DFT results

| Crystal | Case | Theory | Remark | Work-function modification Δϕ due to the coating [eV] |
|---|---|---|---|---|
| unmodified copper (100) | ordered monolayer of the carboxylic acid C5H10O2 (R-COOH → RCOO* + ½ H2, R = butyl), coverage 3.94 molecules nm⁻², 1 per surface cell | r2SCAN+rVV10 on rev-vdW-DF2 geometries | this kind of calculation missed its lab check; such changes were mostly too negative | -0.88 |